First-principles data

We ran r²SCAN on Mg2AuBi [P4/mmm] and found that its theoretical band gap Eg is 0.00 eV.

We ran r²SCAN on Mg3IrAg [Cmcm] and found that its ε1 at 633 nm is -9.1 and its imaginary relative permittivity (2nk) at 633 nm is 12.

We ran r²SCAN on CaFeAgP [P4/nmm] and found that its silver electric field gradient (Vzz) is 13.2 ×10²¹ V/m², its asymmetry parameter η of the Ag EFG tensor is 0.00, its phosphorus electric field gradient (Vzz) is 0.74 ×10²¹ V/m² and its asymmetry parameter η of the P EFG tensor is 0.41.

We ran HSE06 on BaGa2(P2O7)2 [P-1] and found that its theoretical band gap Eg is 6.95 eV.